compound	space group	system	functional	result
HgCaO₂	P6₃/mmc	-	MACE-MPA-0 (machine-learned potential)	atomic volume 18 Å3/atom
NiGaF6	R-3	(10-10) surface, 5.6 Å film	HSE06	largest on-site spin moment 2.188 μ_B
Mg2ZrTiO6	R3	-	N12	electron band mass 5.21 m_0
NiMn₂O₈	-	free-standing 2D crystal	HSE12	calculated max. energy gap near E_F 3.487 eV; calculated HOMO-LUMO energy gap ΔE_HL 3.487 eV; largest on-site spin moment 1.755 μ_B
LaMg₈Ca₃	R3m	-	HSE06	DOS near E_F (about ±0.4 eV) 0.601 states/eV per atom
Ni3Au2In2	R-3m	-	SOGGA	DOS near E_F (about ±0.4 eV) 0.596 states/eV per atom
NbCrN	P4/nmm	(110) surface, 6.4 Å film	r²SCAN	DOS near E_F (about ±0.2 eV) 0.510 states/eV per atom
Pt₃Ir	Pm3̄m	neutral point defect V_{Ir}, supercell of 32 atoms	r2SCAN+SOC	DOS near E_F (about ±0.4 eV) 1.349 states/eV per atom